DFT results

Q: What does HSEsol give for Ga2MnO8W (100) (Cmmm) (9.5-Å-thick slab)?
A: The electron affinity (EA) is 6.90 eV.

Q: What does GGA-PBEsol give for a neutral O vacancy in RhPdO2 (R-3m) (28-atom cell, from the pure elements)?
A: The energy of formation is 2.62 eV.

Task: estimate the LDA result for a (110)-oriented surface of KNa$_2$P (Fm$\bar{3}$m, no. 225) (thickness t = 10.1 Å).
Answer: ionization potential 2.21 eV

Q: What does GGA-PBEsol give for a (100)-oriented surface of TiWCu (P4/nmm, no. 129) (thickness t = 4.7 Å)?
A: The theoretical band gap is 0.00 eV.

Task: estimate the HSE result for Mg$_3$Y$_4$Ga (P4/mmm, no. 123).
Answer: mean density of states in a window of roughly ±0.4 eV centred on E$_F$ 0.677 states/eV per atom

Task: estimate the HSE result for Fe3Co5 (I4/mmm).
Answer: theoretical band gap 0.00 eV

Q: What does GGA-PBEsol give for a zirconium-for-magnesium substitution in β-Mg$_2$Si (dopant: Zr, 6.25%) (remark: doubtful: the moment doesn't fit the electron count, so bands are partly filled on this k-mesh)?
A: The total spin magnetic moment of the cell is 1.482 μ_B and the highest spin moment of any atom is 0.351 μ_B.

Task: estimate the WC result for Ag$_5$SnP$_2$Se$_8$ (P1, no. 1) (well-separated dopants).
Answer: theoretical widest gap in the density of states around E$_F$ 0.465 eV and theoretical energy gap between occupied and unoccupied states 0.465 eV